Calculated properties

ErNi4P2 (P42/mnm) by r2SCAN → bulk modulus B$_0$ 187 GPa
neodymium tantalate (I222) by PBEsol → bulk modulus B$_0$ 120 GPa
Cu2NiGe (P4/mmm) by r2SCAN → bulk modulus B$_0$ 168 GPa
CuRh2Te4 (C2/m) by r2SCAN+rVV10 → bulk modulus B$_0$ 82 GPa
SnBe$_2$SiP$_4$ (I$\bar{4}$) by r2SCAN+rVV10 → bulk modulus B$_0$ 90 GPa
In$_{17}$GdAs$_6$Se$_{36}$ (P1) by r2SCAN+rVV10 → bulk modulus B$_0$ 26 GPa
Mg3NiNb2O9 (P321) by r2SCAN → bulk modulus B$_0$ 168 GPa
Nd$_2$La$_6$O$_{10}$NF (P2/m) by r2SCAN → bulk modulus B$_0$ 119 GPa